DFT results

PdCu3Ga2 (P-3m1, no. 164)
functional: DFT (r2SCAN)
shear modulus G: 45 GPa
elastic modulus: 123 GPa

Co7Al11 (R-3m, no. 166)
functional: DFT (r2SCAN)
formation energy per atom: -0.32 eV per atom